| formula | symmetry | theory | remark | enthalpy of mixing ΔH$_{mix}$ from the R32 end members Na$_{2}$LiAg$_{3}$C$_{6}$ and Na$_{2}$LiAu$_{3}$C$_{6}$ [meV atom⁻¹] |
|---|---|---|---|---|
| AuAg$_{2}$LiNa$_{2}$C$_{6}$ | C2, no. 5 | r²SCAN+D4 | doubtful: it includes the strain energy of another functional's geometry | -1.898 |